First-principles data

- La3GeS2 (Immm): DFT-r2SCAN lattice constant a 4.293 Å, unit-cell parameter b 6.020 Å, lattice parameter c 12.77 Å, mass density 5.570 g/cc, mean nearest-neighbour (NN) spacing 3.010 Å, minimum atomic pair distance r_min 3.010 Å
- MgNi4Zn (F-43m): DFT-r2SCAN density of states N(E) averaged over approximately E_F ± 0.4 eV 0.904 states/eV per atom
- monoclinic Y2Cu3Ga2 (C2/m, #12): DFT-HSE06 density of states N(E) averaged over approximately E_F ± 0.4 eV 0.391 states/eV per atom
- hexagonal Ga2S3 (P61), Te substituting for Ga (site 1 of 2), 1 in 12: PET-OMat-S (machine-learned potential) substitution energy E_sub 2.8 eV
- L12 Ni3Ge, Ag atom occupying a Ge lattice site, on 1 of 8 sublattice sites: DFT-r2SCAN lattice constant a 3.549 Å, average of the 12 shortest interatomic distances from the doping site 2.572 Å, volumetric strain based on volume per atom 1.420 %
- CaAg2Ga2 (P4/nmm), neutral N interstitial, 30-atom cell, from the pure elements: DFT-r2SCAN defect formation energy 0.4 eV
- tetragonal Sr2CaPt4Ga3 (P-4m2, #115): DFT-r2SCAN density of states N(E) averaged over approximately E_F ± 0.4 eV 0.464 states/eV per atom
- Sr4Te3S (Pm-3m): PBEsol+D3(BJ) directionally averaged hole effective mass (harmonic mean) 0.333 mₑ, VRH shear modulus G 25.92 GPa, Young's modulus (Voigt–Reuss–Hill average) 64.66 GPa, maximum phonon frequency at Γ (simulation cell) 162.2 cm⁻¹, mixing enthalpy with respect to Fm-3m SrTe and Fm-3m SrS 71.30 meV atom⁻¹, Voigt-Reuss-Hill Poisson ratio ν_VRH 0.247
- tetragonal AuCu4(110) surface (I4/mmm, #139), 7.7 Å thick layer: PET-OMat-S (machine-learned potential) surface energy per unit area 1.3 J/m² [experiment: Cu0.8Au0.2 (alloy): mean surface energy = 1.16 J/m² (1123 K)]
- trigonal AgAl5(10-10) surface (P-3m1, #164), 9.9 Å thick layer: DFT-HSE06 workfunction 4.1 eV
- tetragonal Y2ZnIn(110) surface (P4/mmm, #123), 10.1 Å thick layer: DFT (LDA) (remark: doubtful: it includes the strain energy of another functional's geometry) surface energy per unit area 1.2 J/m²
- tetragonal TaW8 (I4/mmm, #139), neutral W vacancy (next to 2 Ta and 6 W), supercell of 27 atoms, under tantalum-rich conditions: DFT-r2SCAN (remark: doubtful) defect formation energy 3.9 eV